We ran r2SCAN meta-GGA on Al₄CO₄ (Cmc2₁) and found that its G is 73 GPa and its E is 186 GPa.
We ran r2SCAN+rVV10 on CsPrZnS₃ (Cmcm) and found that its G is 17.2 GPa and its E is 43.3 GPa.
We ran r2SCAN+rVV10 on MgSb₂ (Immm) and found that its G is 27 GPa and its E is 71 GPa.
When Pb6S5 (C2/m) is calculated with r2SCAN+rVV10, the G is 19 GPa and the E is 51 GPa.